Calculated properties

| Crystal | Space group | System | Functional | Remark | Result |
|---|---|---|---|---|---|
| BaB2GeO6 | R-3 | P substituting for O, 1 in 24 | GGA-PBEsol | - | net magnetic moment of the simulation cell (spin only) 1 Bohr magnetons; maximum atom-resolved spin moment 0.293 Bohr magnetons |
| Mg2HgZnS4 | #121 | gold replacing zinc (Au_Zn), 1 in 5 | r²SCAN | - | calculated largest spacing between adjacent energy levels near the Fermi level 1.490 eV; calculated occupied-unoccupied gap 0.000 eV |
| ScCr2Pd9 | #123 | - | r²SCAN | not the ground state | density of states within about 0.4 eV of the Fermi energy 1.001 states/eV per atom; spin polarisation in the vicinity of the Fermi level 35.67 %; maximum atom-resolved spin moment 3.454 Bohr magnetons |
| MgZn3S2Te2 | #156 | neutral magnesium vacancy (V_Mg) (next to 1 S and 3 Te), 48-atom cell | r2SCAN+D4 | doubtful | net magnetic moment of the simulation cell (spin only) 0.209 Bohr magnetons; maximum atom-resolved spin moment 0.041 Bohr magnetons |
| TaW3S4Se4 | #6 | antimony replacing tungsten (Sb_W) (site 3 of 3), 1 in 6 | HSE06+D3(BJ) | doubtful: it includes the strain energy of another functional's geometry | ΔE_sub 5.1 eV |
| La4FeCuCo2Ge8 | #8 | - | GGA-PBEsol | - | density ρ 7.542 g cm⁻³; average distance from each atom to its closest neighbor 2.540 Å; cell parameter a 8.525 Å; b 8.439 Å; c 8.676 Å; β (conventional cell) 104.2 deg |
| TiVO4 | #26 | - | HSE | doubtful | calculated largest spacing between adjacent energy levels near the Fermi level 2.195 eV |
| Hf3TiS2Se6 | P3m1 | neutral Hf vacancy (site 1 of 3), 48-atom cell | MGGAC | doubtful: the moment doesn't fit the electron count, so bands are partly filled on this k-mesh | net magnetic moment of the simulation cell (spin only) 3.4 Bohr magnetons; maximum atom-resolved spin moment 0.382 Bohr magnetons |
| Ba2BiTaO6 | #148 | vanadium replacing bismuth, 1 in 4 | GGA-PBEsol | - | net magnetic moment of the simulation cell (spin only) 2 Bohr magnetons; maximum atom-resolved spin moment 1.613 Bohr magnetons |
| SrNiSi3 | #107 | germanium replacing silicon (Ge_Si) (5-fold site), 1 in 27 | r²SCAN | - | cell parameter a 4.178 Å; c 9.796 Å; doped-site bond distance d_avg, averaged over the 5 nearest neighbours 2.598 Å; change in cell volume per atom 0.425 % |
| OsRuFe2P4 | #6 | - | r²SCAN | - | density of states within about 0.4 eV of the Fermi energy 0.322 states/eV per atom; spin polarisation in the vicinity of the Fermi level -16.80 %; shear modulus (VRH average) 126.0 GPa; VRH-averaged elastic modulus E 317.4 GPa; maximum atom-resolved spin moment 0.476 Bohr magnetons; ΔE_mix vs. Pmc21 RuFeP2 and Pmc21 OsFeP2 -3.701 meV atom⁻¹ |
| TeSe2 | - | Po substituting for Te in a sheet, 1 in 12 | HSE | doubtful: the cells may differ in a second way, such as a distortion that only some of them made, so their differences needn't come from the stated change | EA 3.8 eV |
| Ge3Si | I-42d | (110) surface, 4.0 Å film, hydrogen-capped | MACE-MPA-0 (machine-learned potential) | - | γ (relative to bulk and molecular H2) 0.200 J m⁻² |
| Li2ScMnSe4 | #10 | - | PBEsol+DMFT | - | largest persistent d-electron local moment in the paramagnet 4.020 Bohr magnetons; largest instantaneous d-shell magnetic moment 4.132 Bohr magnetons |
| YPt3As | #107 | (100) surface plane, 10.0 Å film | LDA | - | density of states within about 0.2 eV of the Fermi energy 0.637 states/eV per atom |
| TlCl2Br | Cm | - | HISS+SOC | doubtful | hole effective mass (harmonic mean over directions) 1.680 m_0 |